First-principles data

## HgC₄F₆ (P1̄, triclinic)
HSE06+D3 results
calculated E_g: 4.97 eV

## MgZnS₂ (Pna2₁, orthorhombic), temperature: 300, mass of: Zn, mass: 24.3
Boltzmann equation in the hybrid HSE06, with Zn's mass set to 24.3 results
off-diagonal share of the phonon thermal conductivity at 300 K in an HSE06 BTE calculation with the mass of one atomic species changed: 1.38 %
four-phonon scattering fraction for heat-carrying phonons at 300 K (BTE, HSE06, one element's mass changed): 13.2 %
50% heat accumulation mean free path Λ_50 at 300 K from the Boltzmann transport equation (HSE06, mass substitution on one element): 94.1 nm
κ_L along a at 300 K (HSE06 BTE, one element's mass changed): 27.02 W/mK
BTE-calculated LTC along the b axis at 300 K using the HSE06 hybrid functional with one element assigned a different mass: 27.19 W/mK
c-axis κ_L at 300 K (HSE06, phonon BTE, one element's mass modified): 26.08 W/mK

## rutile TiO₂
HSE results
net magnetization: 0.00 Bohr magnetons per atom

## SrNi₂Ge (0001) surface (P6₃/mmc, hexagonal), non-spin-polarized
r²SCAN results
E_surf: 1.04 J/m2

## SrPd₂Al₅ (P4mm, tetragonal)
r2SCAN, with independent particles results
imaginary refractive index k of the film at 193 nm: 1.55
optical constant n of the film at a wavelength of 193 nm: 0.93
layer thickness d (OD = 3, λ = 193 nm): 73 nm

## Y₂CoAl₈ (P4/mmm, tetragonal)
r²SCAN results
net magnetization: 0.00 Bohr magnetons per atom

## LaNb₂Ge₂ (105) surface (I4/mmm, tetragonal)
GGA-PBEsol results
WF: 3.35 eV

## Al₃Ge (Pm3̄m, cubic)
r²SCAN results
elastic shear modulus: 13 GPa
Young modulus: 37 GPa

## MgGa₂SiN₄ (Pmn2₁, orthorhombic)
HSE results
calculated smallest direct gap: 4.58 eV

## hcp Cd (P63/mmc)
isotropic Eliashberg theory in PBEsol results
remark: relaxed again to a c axis 6% shorter than its try's
superconducting transition temperature from isotropic Eliashberg theory: 0.2 K
measured: superconducting temperature = 0.56 K (hexagonal)

## MnCu₄Sn (F4̄3m, cubic)
r²SCAN results
K_0: 126 GPa

## Tm₂CoIn₈ (113) surface (P4/mmm, tetragonal), non-spin-polarized
GGA-PBEsol results
WF: 4.15 eV

## BaB₂S₄ (010) surface (Cc, monoclinic)
r2SCAN+rVV10 results
ionization potential: 5.66 eV

## Mg₂NbN₃ (C2/c, monoclinic)
r²SCAN results
density: 4.14 g/cm³
energy above the lowest-energy combination of other phases: -165 meV per atom
cohesive energy: 5.28 eV/atom

## K₂WO₄ (C2/m, monoclinic)
strained cells' levels (r2SCAN, without spin-orbit coupling) results
deformation potential E_def of the valence band: 1.3 eV

## Ni₇Zn₆Ge₂ (331) surface (Fd3̄m, cubic), non-spin-polarized
r²SCAN results
E_surf: 1.58 J/m2